Computed values

TlGaTi2S6 [Pmm2], -0.8% biaxial strain in the (001) plane by GGA-PBEsol (remark: doubtful: the gap is so narrow that the bands may be inverted) -> electron effective mass m* 0.74 m₀
Cu2La [P6/mmm], at 1.5 GPa by LDA+SOC -> average DOS within approximately ±0.2 eV of the Fermi level 0.605 states/eV per atom, ⟨vF⟩ 5.370 10⁵ m/s